potassium copper phosphate (KCuPO4) (Cmce) | DFT-r2SCAN | square root of the per-axis mean-square displacement (MSD) of K at 0 K: 0.063 Å | square root of the per-axis mean-square displacement (MSD) of Cu at 0 K: 0.043 Å | square root of the per-axis mean-square displacement (MSD) of P at 0 K: 0.043 Å | square root of the per-axis mean-square displacement (MSD) of O at 0 K: 0.062 Å
Lu3AlO6 (R-3) | DFT-r2SCAN | square root of the per-axis mean-square displacement (MSD) of Lu at 0 K: 0.028 Å | square root of the per-axis mean-square displacement (MSD) of Al at 0 K: 0.043 Å | square root of the per-axis mean-square displacement (MSD) of O at 0 K: 0.052 Å
GeS3Si (P21/c) | r2SCAN+rVV10 | square root of the per-axis mean-square displacement (MSD) of Ge at 0 K: 0.052 Å | square root of the per-axis mean-square displacement (MSD) of Si at 0 K: 0.050 Å | square root of the per-axis mean-square displacement (MSD) of S at 0 K: 0.056 Å
Ba2GaBiO (P21/m) | r2SCAN+rVV10 | square root of the per-axis mean-square displacement (MSD) of Ba at 0 K: 0.041 Å | square root of the per-axis mean-square displacement (MSD) of Ga at 0 K: 0.047 Å | square root of the per-axis mean-square displacement (MSD) of Bi at 0 K: 0.037 Å | square root of the per-axis mean-square displacement (MSD) of O at 0 K: 0.065 Å
magnesium zirconium palladium antimonide MgZrPd2Sb2 (I-42d) | DFT-r2SCAN | square root of the per-axis mean-square displacement (MSD) of Mg at 0 K: 0.060 Å | square root of the per-axis mean-square displacement (MSD) of Zr at 0 K: 0.035 Å | square root of the per-axis mean-square displacement (MSD) of Pd at 0 K: 0.037 Å | square root of the per-axis mean-square displacement (MSD) of Sb at 0 K: 0.034 Å
zirconium manganese germanide ZrMn6Ge6 (P6/mmm) | DFT-r2SCAN | square root of the per-axis mean-square displacement (MSD) of Zr at 0 K: 0.036 Å | square root of the per-axis mean-square displacement (MSD) of Mn at 0 K: 0.038 Å | square root of the per-axis mean-square displacement (MSD) of Ge at 0 K: 0.039 Å
intermetallic Pt3In2 (P63/mmc) | DFT-r2SCAN | square root of the per-axis mean-square displacement (MSD) of Pt at 0 K: 0.031 Å | square root of the per-axis mean-square displacement (MSD) of In at 0 K: 0.036 Å
potassium lithium beryllium fluoride KLiBeF4 (P63) | DFT-r2SCAN | square root of the per-axis mean-square displacement (MSD) of K at 0 K: 0.065 Å | square root of the per-axis mean-square displacement (MSD) of Li at 0 K: 0.081 Å | square root of the per-axis mean-square displacement (MSD) of Be at 0 K: 0.064 Å | square root of the per-axis mean-square displacement (MSD) of F at 0 K: 0.076 Å
cobalt platinum oxide CoPt3O6 (Cmmm) | r2SCAN+U | square root of the per-axis mean-square displacement (MSD) of Co at 0 K: 0.044 Å | square root of the per-axis mean-square displacement (MSD) of Pt at 0 K: 0.024 Å | square root of the per-axis mean-square displacement (MSD) of O at 0 K: 0.048 Å
strontium tetrafluoroberyllate (SrBeF4) (P21/c) | DFT-r2SCAN | square root of the per-axis mean-square displacement (MSD) of Sr at 0 K: 0.043 Å | square root of the per-axis mean-square displacement (MSD) of Be at 0 K: 0.061 Å | square root of the per-axis mean-square displacement (MSD) of F at 0 K: 0.067 Å
Br3ClFr4 (Pm-3m) | r2SCAN+rVV10 | square root of the per-axis mean-square displacement (MSD) of Fr at 0 K: 0.049 Å | square root of the per-axis mean-square displacement (MSD) of Br at 0 K: 0.061 Å | square root of the per-axis mean-square displacement (MSD) of Cl at 0 K: 0.078 Å
BiCaO6SrY (P-1) | DFT-r2SCAN | square root of the per-axis mean-square displacement (MSD) of Sr at 0 K: 0.040 Å | square root of the per-axis mean-square displacement (MSD) of Ca at 0 K: 0.053 Å | square root of the per-axis mean-square displacement (MSD) of Y at 0 K: 0.034 Å | square root of the per-axis mean-square displacement (MSD) of Bi at 0 K: 0.026 Å | square root of the per-axis mean-square displacement (MSD) of O at 0 K: 0.061 Å